First-principles data

- tetragonal Th₂Al(101) surface (I4/mcm), 9.0 Å film: r2SCAN+SOC (remark: doubtful: it includes the strain energy of another functional's geometry) surface energy 1.3 J/m²
- GeSi6 (Cm): r²SCAN lattice constant a 6.698 Å, lattice constant b 3.867 Å, lattice constant c 22.21 Å
- tetragonal Ta₄N₅ (I4/m), S_N (5-fold site), 1 in 20: PBEsol lattice constant a 6.852 Å, lattice constant c 4.311 Å, mean distance from the doped site to its 5 nearest neighbours 2.428 Å, change in volume per atom 2.116 %
- rhombohedral Zn₂AsBr(11-20) surface (R3m), 6.1 Å film: LDA electron affinity 4.2 eV